Computed values

We ran HSE06 on an As dopant on a Bi site in Mg<sub>2</sub>Au<sub>3</sub>Bi (P4/mmm) (1 in 4) (remark: doubtful: it relaxed to a cell whose proportions differ from the given one's by over 8%) and found that its density of states within about 0.4 eV of the Fermi level is 0.341 states/eV per atom.
We ran SCAN+rVV10 on ScTiCo<sub>4</sub>Ga<sub>6</sub> (Amm2) (remark: doubtful: the average over energy may be far from the value at the Fermi level itself, and can even change the other way) and found that its density of states within about 0.4 eV of the Fermi level is 0.562 states/eV per atom.
When Y<sub>6</sub>AuSe<sub>5</sub> (C2/m) is calculated with LDA+SOC, the density of states within about 0.4 eV of the Fermi level is 0.409 states/eV per atom.
We ran LDA on a neutral Zn-on-Al antisite defect in ZnAl (P4/nmm) (32-atom cell) (remark: doubtful) and found that its density of states within about 0.4 eV of the Fermi level is 0.342 states/eV per atom.
We ran optPBE-vdW on NbNiTe<sub>5</sub> (P2<sub>1</sub>/m) and found that its density of states within about 0.4 eV of the Fermi level is 0.362 states/eV per atom.
When a neutral Zr-on-Au antisite defect (next to 5 Au and 5 Zr) in Zr<sub>2</sub>PdAu<sub>3</sub> (P4mm) (24-atom cell) is calculated with HSE12s, the density of states within about 0.4 eV of the Fermi level is 0.521 states/eV per atom.
We ran r²SCAN on a neutral F vacancy in K<sub>2</sub>VFCl<sub>4</sub> (P4/mmm) (32-atom cell) and found that its density of states within about 0.4 eV of the Fermi level is 0.294 states/eV per atom, its spin polarisation near the Fermi level is 100 %, its net spin moment of the cell is 9 μB and its largest spin moment on one atom is 1.806 μB.
When 6R-TaS<sub>2</sub> (R3m) is calculated with vdW-DF-cx, the density of states within about 0.4 eV of the Fermi level is 0.521 states/eV per atom.
When a F dopant on an O site (site 4 of 4) in Ba<sub>2</sub>Nb<sub>5</sub>O<sub>9</sub> (P4/mmm) (1 in 18) is calculated with HSE06, the density of states within about 0.4 eV of the Fermi level is 0.150 states/eV per atom.
When Hf<sub>4</sub>Ru<sub>7</sub>Ge<sub>6</sub> (Im-3m) is calculated with HSE06 (remark: doubtful: the average over energy may be far from the value at the Fermi level itself, and can even change the other way), the density of states within about 0.4 eV of the Fermi level is 0.163 states/eV per atom.
We ran r²SCAN on an As dopant on a P site (site 2 of 3) in Y<sub>2</sub>RuNi<sub>3</sub>P<sub>4</sub> (P-4m2) (1 in 16) and found that its density of states within about 0.4 eV of the Fermi level is 0.416 states/eV per atom.
We ran r2SCAN+SOC on neutral interstitial H in Sc<sub>3</sub>Au<sub>2</sub>CuZn<sub>3</sub> (P31m) (27-atom cell) and found that its density of states within about 0.4 eV of the Fermi level is 0.566 states/eV per atom.